{"formula": "trigonal Y2Cu2GeSn(11-20) slab", "sg": "P3m1, No. 156", "case": "8.7 Å film", "xc": "r²SCAN", "remark": "doubtful", "electronic density of states near the Fermi level (within about 0.2 eV) [states/eV per atom]": 0.333}
{"formula": "tetragonal barium nickel silicide BaNiSi", "sg": "P4/nmm, No. 129", "xc": "GGA-PBEsol", "electronic density of states near the Fermi level (within about 0.2 eV) [states/eV per atom]": 0.737}
{"formula": "B2 LaTl(110) slab", "case": "11.1 Å film", "xc": "GGA-PBEsol", "electronic density of states near the Fermi level (within about 0.2 eV) [states/eV per atom]": 0.949}
{"formula": "niobium nickel arsenide NbNiAs", "case": "(100)-oriented slab, about 9 Å thick, with Sb for the outermost As", "xc": "MS1", "electronic density of states near the Fermi level (within about 0.2 eV) [states/eV per atom]": 0.619}
{"formula": "HfTi4C2N3", "sg": "C2/m", "xc": "TM", "electronic density of states near the Fermi level (within about 0.2 eV) [states/eV per atom]": 0.327}
{"formula": "NiAl4", "sg": "I4/mmm", "case": "(110) surface, 7.8 Å film", "xc": "optB86b-vdW", "remark": "doubtful", "electronic density of states near the Fermi level (within about 0.2 eV) [states/eV per atom]": 0.570}
{"formula": "Ru2Co2NiSi10", "sg": "C2/m", "case": "(100) surface, 9.1 Å film", "xc": "GGA-PBEsol", "electronic density of states near the Fermi level (within about 0.2 eV) [states/eV per atom]": 0.440}
{"formula": "orthorhombic Ge5Si3C2(010) slab", "sg": "Imm2, No. 44", "case": "7.3 Å film", "xc": "HISS", "electronic density of states near the Fermi level (within about 0.2 eV) [states/eV per atom]": 0.143}